Relaxed structures from a DFT study of Ge on Si's site next to P on Si's site in SiC (P63mc); 4H polytype, on the Si site with 4 C at 1.89 to 1.90 Å and the Si site with 4 C at 1.88 to 1.89 Å

They can include metastable forms, forms that only their symmetry keeps from distorting, and reference structures, such as a clean host or a free molecule. Many lattices were held, and may come from another functional. Learned potentials proposed many of the starting structures, and made any amorphous part.

A supercell with the defect (80 C, 1 Ge, 1 P and 78 Si atoms, charge +1), relaxed in r2SCAN:
160
Lattice="-6.1558 10.6622 0 7.6948 -2.6655 -10.0772 -12.3116 -5.3311 0" pbc="T T T"
Si -4.622 2.662 -10.064
Si -1.531 2.66 -10.065
Si -3.079 5.339 -10.065
C -6.156 -5.331 -8.198
C -3.082 -5.332 -8.183
C -7.692 -2.667 -8.182
C -4.619 -2.667 -8.183
C -1.54 -2.666 -8.189
C 1.539 -2.665 -8.19
C 4.617 -2.662 -8.184
C -9.233 0.001 -8.187
C -6.156 0.002 -8.195
C -3.079 0.002 -8.194
C 0.001 0 -8.188
C 3.08 0 -8.184
C -10.774 2.67 -8.182
C -7.694 2.666 -8.195
C -4.621 2.664 -8.183
C -1.536 2.664 -8.181
C 1.54 2.666 -8.188
C -6.156 5.33 -8.195
C -3.078 5.336 -8.181
C 0 5.332 -8.188
Si -4.626 -6.215 -7.575
Si -6.156 -3.563 -7.574
Si -3.076 -3.552 -7.559
Si -0.001 -3.555 -7.561
Si -7.693 -0.887 -7.562
Si -4.619 -0.884 -7.566
Si -1.539 -0.888 -7.561
Si 1.538 -0.89 -7.561
Si 4.622 -0.885 -7.578
Si -9.232 1.779 -7.562
Si -6.158 1.777 -7.557
Si -3.079 1.777 -7.557
Si 0.001 1.776 -7.554
Si 3.075 1.779 -7.559
Si -7.693 4.439 -7.566
Si -4.619 4.444 -7.557
Si -1.539 4.443 -7.555
Si 1.539 4.443 -7.558
Si -3.08 7.112 -7.557
Si -0.001 7.106 -7.559
C -7.648 -6.191 -5.652
C -9.236 -3.552 -5.662
C -3.077 -3.552 -5.663
C -10.773 -0.887 -5.663
C -7.688 -0.896 -5.665
C -4.625 -0.893 -5.674
C -1.537 -0.888 -5.665
C 1.551 -0.89 -5.665
C -12.313 1.775 -5.662
C -9.238 1.788 -5.665
C -6.159 1.777 -5.664
C -3.082 1.775 -5.664
C 0 1.777 -5.661
C -7.704 4.439 -5.674
C -4.62 4.446 -5.664
C -1.541 4.443 -5.662
C -6.156 7.108 -5.665
C -3.074 7.122 -5.663
C -6.158 -3.616 -5.642
C -10.828 4.474 -5.643
Si -9.243 -5.317 -5.031
P -6.166 -5.337 -5.048
Si -7.711 -2.666 -5.03
Si -4.601 -2.657 -5.041
Si -1.533 -2.662 -5.038
Si -9.235 0 -5.039
Si -6.155 0.004 -5.038
Si -3.077 -0.001 -5.041
Si 0.002 0.002 -5.038
Si -13.844 2.652 -5.031
Si -10.782 2.653 -5.03
Si -7.693 2.666 -5.038
Si -4.617 2.667 -5.039
Si -1.541 2.665 -5.038
Si 1.533 2.669 -5.037
Si -9.219 5.341 -5.041
Si -6.157 5.332 -5.04
Si -3.078 5.334 -5.038
Si -0.001 5.325 -5.037
Si -4.618 7.997 -5.037
C -9.246 -5.333 -3.152
C -7.694 -2.665 -3.15
C -4.616 -2.599 -3.174
C -12.311 0 -3.15
C -9.232 0 -3.151
C -6.158 0.007 -3.152
C -3.075 0.009 -3.153
C -0.002 -0.001 -3.151
C -13.858 2.656 -3.151
C -7.689 2.659 -3.151
C -4.616 2.666 -3.151
C -1.538 2.668 -3.15
C -12.367 5.299 -3.238
C -9.175 5.298 -3.174
C -6.146 5.329 -3.151
C -3.077 5.329 -3.151
C -10.773 -2.666 -3.15
C -10.771 2.666 -3.15
C -7.695 7.996 -3.149
C -4.62 7.995 -3.15
Si -10.782 -4.442 -2.518
Si -7.723 -4.438 -2.529
Si -12.311 -1.777 -2.52
Si -9.238 -1.775 -2.517
Si -6.159 -1.758 -2.519
Si -3.068 -1.759 -2.518
Si -13.852 0.878 -2.518
Si -10.772 0.883 -2.516
Si -7.692 0.889 -2.518
Si -4.615 0.892 -2.52
Si -1.538 0.892 -2.522
Si -15.397 3.549 -2.518
Si -12.321 3.526 -2.529
Si -9.218 3.541 -2.518
Si -6.151 3.552 -2.519
Si -3.078 3.553 -2.521
Ge -10.759 6.226 -2.523
Si -7.674 6.218 -2.518
Si -4.612 6.217 -2.518
Si -6.156 8.885 -2.516
C -10.772 -4.443 -0.624
C -12.31 -1.777 -0.625
C -9.234 -1.778 -0.623
C -6.154 -1.776 -0.627
C -13.849 0.888 -0.624
C -10.773 0.889 -0.623
C -7.694 0.888 -0.624
C -4.616 0.889 -0.624
C -1.538 0.888 -0.625
C -15.391 3.553 -0.628
C -12.311 3.562 -0.639
C -9.231 3.555 -0.626
C -6.154 3.553 -0.623
C -3.077 3.555 -0.625
C -13.843 6.215 -0.639
C -10.777 6.217 -0.564
C -7.695 6.219 -0.624
C -4.615 6.219 -0.621
C -9.234 8.885 -0.623
C -6.155 8.886 -0.621
Si -10.773 -2.667 -0.001
Si -7.692 -2.665 -0.006
Si -12.312 -0.001 -0.001
Si -9.233 0 0
Si -6.156 0.001 -0.001
Si -3.078 0.002 -0.002
Si 0 0 -0.001
Si -13.852 2.667 -0.006
Si -10.77 2.668 -0.005
Si -7.692 2.664 0
Si -4.616 2.665 -0.002
Si -1.539 2.665 -0.014
Si -15.389 5.328 -0.006
Si -6.155 5.33 0.001
Si -3.077 5.33 -0.001
Si -7.695 7.996 0
Si -4.618 7.996 0
